{"compound": "PbGeSi4", "space_group": "Cm", "method": "DFT-PBEsol", "remark": "doubtful: it relaxed to a cell whose proportions differ from the given one's by over 8%", "cell volume per atom [Å3/atom]": 23.1}
{"compound": "ScNbGe", "space_group": "P4/nmm", "method": "r2SCAN+rVV10", "cell volume per atom [Å3/atom]": 18.8}
{"compound": "In2AlP2As", "space_group": "P3m1", "system": "-0.5% (0001) biaxial strain", "method": "N12", "cell volume per atom [Å3/atom]": 23.9}
{"compound": "Si2GeSn", "space_group": "P3m1", "system": "at 1 gigapascals", "method": "OFR2", "cell volume per atom [Å3/atom]": 23.5}